Simulation summary

[transition-state theory on r²SCAN+rVV10 (no better than guessing on published processes)] bare CoSi2(111), ending in a Si-Co-Si trilayer versus amorphous SiO2 with 4.1 OH per nm², initial uptake of tricarbonyl(trimethylenemethane)ruthenium with no inhibitor, precursor at 10 Pa (remark: this method missed its lab check on sticking probabilities; first steps on ideal surfaces, not a film's selectivity; one patch of a glass that a learned potential made; the limits are for a further step that takes 1 s or no time; the reference surface relaxed to a lower form; the slab has a lower form; this approach missed its lab check on selectivity; uptake on CoSi2(111) may be too high): lower limit of log10 of the uptake rate on CoSi2(111) over that on SiO2 (250 °C) = 7.3, lower limit of log10 of the uptake rate on CoSi2(111) over that on SiO2 (350 °C) = 7.0, upper limit of log10 of the uptake rate on CoSi2(111) over that on SiO2 (250 °C) = 8.8, upper limit of log10 of the uptake rate on CoSi2(111) over that on SiO2 (350 °C) = 10.3